DFT results

DFT-PBEsol predicts that Ga0.75Sc0.25N (wurtzite), Y content 16.7% of cation sites (zero pressure, single Ga28Sc12Y8N48 SQS realization, uniform (no nucleation or domain walls) switching through the layered hexagonal structure) has a Ps = ΔP/2 along the c axis of 103.2 μC/cm2.

ωB97M-V/SMD//B3LYP-D4 predicts that the intermediate in the aqueous cleavage of the Si-H bond of Si(OH)3-H by water (3 further explicit waters, in pure water, associative path; at this point: adduct) has a bond order (Wiberg) of the Si–H linkage to the departing fragment of 0.75, a charge of the central Si in Knizia's intrinsic atomic orbital scheme of 1.63 e and an IAO-derived partial atomic charge on the H being displaced of -0.32 e.

HSE06 on r2SCAN geometries gives an In atom (neighbours O at 2.12, 2.13 and 2.14 Å; nearest metal In at 3.14 Å; 1.74 Å from the defect) with the most spin in its sphere at an O vacancy (charge +1; the missing O was bonded to 1 In and 2 Ga; nearest metals In at 1.7 Å, Ga at 2.0 Å, Ga at 2.0 Å, Ga at 3.6 Å and Ga at 3.8 Å) in amorphous indium gallium zinc oxide with an atomic ratio of In:Ga:Zn = 1:2:1 (remark: a learned potential made the glass; this form is never the stable one in HSE06) a s-projected atomic spin population (PAW sphere) of 0.215 electrons, a p-orbital spin population in the atom's PAW sphere of 0.097 electrons and a d component of the site-projected spin magnetisation (PAW sphere) of 0.000 electrons.

transition-state theory on optB88-vdW//r2SCAN+rVV10 gives the reaction N-H* + MoCl5 → N-MoCl4* + HCl at a full inhibitor layer of pinacolborane (bound by HBpin + H* → BC6H12O2* + H2; 1.7 per nm²), less one molecule per cell, on NH2/NH-terminated amorphous Si3N4 (4.3 NH2/nm², 4.3 NH/nm²) (1.16 nm² supercell, gas pressure 10 Pa) (remark: not checked against measurements; its edge-sharing tetrahedra may be unusually reactive; one patch of a glass that a learned potential made; the slab has a lower form; with estimated vibrations) an Arrhenius activation energy of the surface reaction starting from the adsorbed state at 400 °C of 0.65 eV, a lg(k/s⁻¹) for the reaction starting from the adsorbed state, 400 °C of 8.3, a log10 of the reverse rate constant in s⁻¹ at 400 °C of 10.4 and a lg of the reactive collision probability at the surface at 400 °C of 0.0.